First-principles data

We ran HSE06 on Be on the Zn site in B4 ZnO (neutral) and found that its distance from Be to O (the nearest O) is 1.70 Å, its stretching force constant between Be and O (the nearest O) is 2.5 eV/Å², its distance from Be to O (the 2nd to 4th nearest O) is 1.73 Å and its stretching force constant between Be and O (the 2nd to 4th nearest O) is 1.3 eV/Å².